DFT results

CsCo2Se2 [I4/mmm, tetragonal], Te substituting for Se, 1 in 10
functional: HSE
density of electronic states g(E) within roughly 0.4 eV on either side of the Fermi level: 0.123 states/eV per atom
spin polarisation near the Fermi level: -16.52 %
total magnetic moment per cell: 24.96 Bohr magnetons
largest on-site spin moment: 2.325 Bohr magnetons